Crystal & Space group & Theory & Remark & Result & lab value \\
\hline
Ba2ZnSe3 & Pnma & HSE06 hybrid DFT & - & calculated minimum direct band gap 2.61 eV; calculated fundamental gap including spin–orbit effects 2.48 eV & - \\
AcCu₃ & Pnma & r2SCAN+rVV10 & - & magnetic moment 0.00 μB per atom & - \\
scheelite-type LuO₄V & I4₁/a & r2SCAN meta-GGA & - & ion-clamped dielectric constant (r²SCAN) 4.84 & - \\
GaTiO3F & P4/m & r2SCAN meta-GGA & - & formation energy from the elements -2.75 eV/atom & - \\
Al₂As₄GeZn & Cmc2₁ & DD-r2SCANH with spin-orbit coupling & - & lowest direct band-to-band transition energy minus band gap in DD-r2SCANH 0.15 eV & - \\
(310)-oriented AuCs₂Si surface & I-42m & r2SCAN meta-GGA & - & γ_surf 0.11 J m-2 & - \\
Ir₃Ni₂Pt₃ & P4/mmm & r2SCAN meta-GGA & - & calculated band-gap energy 0.00 eV & - \\
BiCo₂V & I4/mmm & r2SCAN meta-GGA & - & formation energy from the elements 0.17 eV/atom & - \\
(131)-oriented CoGe₂Th surface & Cmcm & r2SCAN meta-GGA & - & adsorption energy of the undissociated CH₄ molecule with the r²SCAN meta-GGA -0.24 eV & - \\
S₄₀Ti₃₇ & P-6m2 & r2SCAN meta-GGA & - & calculated band-gap energy 0.00 eV & - \\
(011)-oriented Ag₂KNaO₈Si₂Zn₂ surface & P1 & r2SCAN meta-GGA & - & γ_surf 0.69 J m-2 & - \\
AuPdY & I4mm & r2SCAN meta-GGA & - & cell volume per atom 20.0 A^3/atom & - \\
hexagonal SZn & - & r2SCAN+rVV10 & - & density 4.18 g/cm³; energy above the convex hull of competing phases -568 meV atom⁻¹; cohesive energy (E_coh) 3.35 eV/atom & density 4.09 g/cm³ (wurtzite 2H, X-ray density); SZn (phase not stated): cohesive energy 602 kJ/mol (heats of formation) \\
PrLuO3 & Pnma & HSE06 hybrid DFT & 4f levels left out & calculated minimum direct band gap 6.17 eV; calculated fundamental gap including spin–orbit effects 6.02 eV & - \\
CuB2O4 & P21/c & r2SCAN meta-GGA & - & density 3.46 g/cm³; cohesive energy (E_coh) 5.91 eV/atom & CuB2O4 (I-42d): density 3.859 g/cm³ (298 K) \\
La2N3H3 & P-1 & r2SCAN meta-GGA & - & shear modulus 32 GPa; E 81 GPa & - \\
As₂Ge₄Te₇ & R-3m & HSE06 hybrid DFT & - & calculated band-gap energy 0.32 eV & - \\
Al2WN4 & R-3 & r2SCAN+rVV10 & - & bulk modulus 177 GPa & - \\
La₁₀NaNi₂ORu₈Si₈ & Amm2 & r2SCAN meta-GGA & the magnetic order is undecided & magnetic moment 0.02 μB per atom & - \\
Li2Sn2Te3 & R-3m & r2SCAN meta-GGA & - & shear modulus 22 GPa; E 55 GPa & - \\
(320)-oriented BCuS₂ surface & Pna2₁ & r2SCAN+rVV10 & - & γ_surf 0.72 J m-2 & - \\
Ag₂O₇S₂ & C2/c & r2SCAN+rVV10 & - & magnetic moment 0.00 μB per atom & - \\
B₆Mg₄O₁₃ & I-43m & HSEsol & - & cell volume per atom 8.9 A^3/atom & - \\
(001)-oriented Hf₄K₂N₉Ta₂ surface & C2/m & r2SCAN+rVV10 & - & γ_surf 0.48 J m-2 & - \\